Simulation summary

Formula	System	Theory	Remark	Shortest N–host distance [Å]	Nearest-neighbour count of N
single N atom inserted into amorphous TiN	mean over cells, at the highest saddle of the easiest endless path	DFT-r2SCAN	a learned potential made the glass	1.56	4